First-principles data

ScCoCuIn in F$\bar{4}$3m, No. 216 by r2SCAN -> B$_0$ 108 GPa
FrAsTeO$_6$ in P312, No. 149 by r2SCAN -> mean Bader atomic volume of francium 42.4 Å³, mean Bader atomic volume of arsenic 6.1 Å³, mean Bader atomic volume of tellurium 8.8 Å³, mean Bader atomic volume of oxygen 15.2 Å³
Cs$_2$K$_4$Cu$_2$O$_5$ in C2/m, No. 12 by r²SCAN shifted to the HSE06 gap -> absorption threshold for vertical transitions at α = 1 μm⁻¹ 2.87 eV, computed absorption onset relative to the band gap 0.08 eV, absorption threshold for vertical transitions at α = 10 μm⁻¹ 3.56 eV, absorption coefficient at 589 nm from direct transitions 0.00 per μm, maximum theoretical PV efficiency for a 0.5-micrometer-thick absorber (direct absorption only) 3.5 %
RaCa$_6$O(PO$_4$)$_4$ in R$\bar{3}$m, No. 166 by r2SCAN -> distance to the convex hull 0.0 meV/atom, cohesion energy 5.87 eV atom⁻¹, mass density 3.90 g/cm³, energy of formation including the spin-orbit interaction -3.160 eV atom⁻¹